First-principles data

crystal  space group  system  experiment  method  result
lithium tin sulfide (LiSnS2)  R-3m, no. 166  -  -  r2SCAN+rVV10  E_form -0.84 eV/atom
neodymium cobalt oxide (Nd5Co2O12)  C2/m, no. 12  (11-2)-oriented surface  -  r2SCAN  surface energy 0.82 J m⁻²
rubidium yttrium fluoride (Rb3YF6)  I4/mmm, no. 139  -  -  G0W0 with the Bethe-Salpeter equation (from r2SCAN)  calculated Eg^opt (G0W0+BSE) 7.97 eV; lowest G₀W₀-BSE excitation energy at Q = 0 7.98 eV; calculated excitonic binding energy entering the optical bandgap 1.41 eV
Li2Fe2Si3O10  P1, no. 1  -  -  r2SCAN+U  ρ_calc 2.92 g/cm³; energy relative to the most stable decomposition products 64 meV per atom
monoclinic Cr3Se4  -  -  density = 5.818 g/cm³ (monoclinic, NiAs-related, X-ray density, X-ray diffraction)  r2SCAN+rVV10  ρ_calc 5.68 g/cm³; energy relative to the most stable decomposition products -19 meV per atom; E_coh 3.98 eV/atom; density of states at the Fermi energy 0.26 per eV per atom
MnSnO3  R3c  -  -  HSE06  calculated electronic band gap 1.94 eV
dysprosium iridium boride (DyIr3B2)  P6/mmm, no. 191  -  -  r2SCAN  E_form -0.77 eV/atom
MoFe2 Laves phase  -  -  -  r2SCAN  B0 201 GPa